crystal & space group & theory & calculated E$_{g}$ [eV] \\
\hline
alpha-cadmium sulfate & Pmn2$_{1}$ & HSE06 & 5.3 \\